First-principles data

interstitial H near the interfaces of the Si(001)/SiO₂/HfO₂ stack, depth 1.3 Å in a-SiO₂ from interface 1, top Si(001) face/SiO₂, binds to 1 Si in charge state +1 and to 1 Si in charge state -1 | r2SCAN (remark: one site in one model; one charge is only metastable; its rebonding leaves an atom further out short of a bond; the same calculation in HSE06 missed its lab check) | thermodynamic charge-state transition energy (0/-1) from the top of the silicon valence band: -0.03 eV
B_Si + H near the Si₄O₅N₂/Si(001) interface, 1.1 Å from interface 1 on the Si side | TASK (remark: one site in one model; one charge is only metastable; includes a wider rearrangement of the stack; the same calculation in HSE06 missed its lab check) | thermodynamic charge-state transition energy (+2/+1) from the top of the silicon valence band: 1.41 eV | thermodynamic charge-state transition energy (+1/0) from the top of the silicon valence band: -2.90 eV
interstitial O defect near the interface between SiO₂ and Si(001) under a 1.5% compressive biaxial strain, d = 0.1 Å into Si from interface 1, 2-fold Si coordination for q = 0, 2-fold for q = -2 | TASK (remark: one site in one model; a metastable level in HSE06; its rebonding leaves an atom further out short of a bond; the same calculation in HSE06 missed its lab check) | thermodynamic charge-state transition energy (-1/-2) from the top of the silicon valence band: 0.78 eV
V_Si(H)_2 complex in the near-interface region of HfO₂ on Si(001), d = 3.1 Å into Si, interface 1: upper Si(001)/HfO₂ | TASK (remark: one site in one model; the same calculation in HSE06 missed its lab check) | thermodynamic charge-state transition energy (0/-1) from the top of the silicon valence band: 0.99 eV